First-principles data

1. orthorhombic SrLi2Si (Pmmn): r2SCAN D_calc 2.37 g/cm3, ΔE vs. competing phases -31 meV per atom, E_coh per atom 2.76 eV per atom, DOS(EF) 0.09 per eV per atom
2. orthorhombic SnPbS2 (Pmc2_1): r2SCAN highest hole effective mass in any crystal direction 2.22 m₀, energy separation between the highest and second-highest valence bands at the VBM k-point 0.40 eV, minimum CB to CB+1 separation ΔE_min around the CBM 0.72 eV, minimum energy spacing between the highest and second-highest valence bands near the band edge 0.07 eV, average effective mass of the heavier carrier (r2SCAN) 0.49 m₀
3. rhombohedral ZnLi4As2 (R3m): r2SCAN+rVV10 E_f -0.71 eV per atom
4. tetragonal RuNb (P4/mmm): a learned potential, harmonic, on a structure that the potential relaxed and DFT didn't wavenumber of the lowest-lying q = 0 optical phonon computed with an ML potential (negative for an unstable mode) 157 cm-1, ML-potential frequency of the top Gamma-point phonon excluding the LO shift 169 cm-1, lowest cell-doubling zone-boundary phonon frequency (MLIP, imaginary modes shown as negative) -141 cm-1, largest imaginary phonon frequency from a machine-learning potential (given as negative, 0 if none) -161 cm-1, highest phonon frequency from a machine-learned interatomic potential 249 cm-1